Computed values

Formula, Space group, Method, Result
AsMgPd₁₄, #38, DFT-r2SCAN, average atomic basin volume of magnesium from Bader analysis 5.2 Å3; average atomic basin volume of palladium from Bader analysis 15.7 Å3; average atomic basin volume of arsenic from Bader analysis 15.5 Å3
C₃₀H₁₆N₄, #2, r2SCAN+rVV10, average atomic basin volume of carbon from Bader analysis 10.0 Å3; average atomic basin volume of hydrogen from Bader analysis 6.3 Å3; average atomic basin volume of nitrogen from Bader analysis 22.5 Å3